Computed values

At the revTPSS level, NaBr (Fm-3m) (on the lattice of NaCl) shows an effective mass of electrons of 0.30 m_e.
According to r2SCAN meta-GGA, Al3InAs4 (P-43m) has an effective mass of electrons of 4.72 m_e.
At the DFT (PBE) level, KCl (potassium chloride) shows an effective mass of electrons of 0.46 m_e. When KCl (Fm-3m) is measured, the electron mass is 0.92 m_e (polaron, cyclotron resonance).
According to DFT (PBE), ZnO (zinc oxide) (F-43m) has an effective mass of electrons of 0.12 m_e. As measured, ZnO (phase not stated) has an electron mass of 0.24 m_e (single crystal, bare mass, above LO phonon frequency, Faraday effect).
At the DFT (PBEsol) level, Cu4ICl3 (P-43m) shows an effective mass of electrons of 0.19 m_e.
According to DFT (PBE), AlN (aluminum nitride) (at 4.5 GPa) has an effective mass of electrons of 0.30 m_e.
At the GLLB-SC level, AlInP2 (P3m1) shows an effective mass of electrons of 0.37 m_e.
According to DFT-LDA, Al2GaP2As (P3m1) (+3% biaxial strain parallel to (0001), zero out-of-plane strain) has an effective mass of electrons of 0.12 m_e.
According to PBE+D3(BJ), 2H-tin disulfide (P-3m1) (-1.5% biaxial strain parallel to (0001), zero out-of-plane strain) has an effective mass of electrons of 0.36 m_e.
According to WC, Al2PAs (P-4m2) ((001) biaxial strain, ε = -1%) has an effective mass of electrons of 0.29 m_e.
According to DFT-LDA, hexagonal sodium antimonide ((0001) biaxial strain, ε = +1%) has an effective mass of electrons of 0.07 m_e.
According to DFT-LDA, SnSi5 (I-4m2) (remark: doubtful: the gap is so narrow that the bands may be inverted) has an effective mass of electrons of 0.27 m_e.
According to DFT (PBEsol), Ca2AsCl (R-3m) has an effective mass of electrons of 0.44 m_e.
According to DFT (PBEsol), C (carbon) (Fd-3m) (+0.8% strain applied along the [001] axis) has an effective mass of electrons of 0.39 m_e. Measurements on unstrained C (diamond, Fd-3m) find an electron mass of 0.386 m_e (single crystal, conductivity, time-resolved cyclotron resonance).
At the DFT (PBEsol) level, Al6P5N (P31m) shows an effective mass of electrons of 0.38 m_e.
According to rev-vdW-DF2, Mg2BaSb2 (P-3m1) has an effective mass of electrons of 0.28 m_e.
At the DFT (PBE) level, hexagonal lithium phosphide (P6_3/mmc) ((11-20) biaxial strain, ε = +1.5%) shows an effective mass of electrons of 0.31 m_e.
At the PBE+D3(BJ) level, NaCl (sodium chloride) (at 8 GPa) shows an effective mass of electrons of 0.38 m_e.
According to mBJ, NaNCO (R3m) (-1.5% biaxial strain in the (0001) plane) has an effective mass of electrons of 0.70 m_e.
According to DFT (PBE), anatase TiO2 (I41/amd) (+2% biaxial strain in the (001) plane, other dimensions held) has an effective mass of electrons of 0.64 m_e. When unstrained TiO2 (anatase, I41/amd) is measured, the electron mass is 1 m_e (single crystal).
According to WC, cesium silver antimony chloride double perovskite (+3.6% biaxial strain parallel to (111), zero out-of-plane strain) has an effective mass of electrons of 0.36 m_e.
At the r2SCAN meta-GGA level, RbLiI2 (P4/mmm) shows an effective mass of electrons of 0.37 m_e.
According to r2SCAN+D3(BJ), zincblende zinc sulfide (F-43m) ((001) biaxial strain, ε = +1.6%) has an effective mass of electrons of 0.20 m_e. In the lab, unstrained ZnS (cubic, F-43m) shows an electron mass of 0.34 m_e.
At the WC level, GeSi3 (P3m1) ((0001) biaxial strain, ε = +0.8%) shows an effective mass of electrons of 0.26 m_e.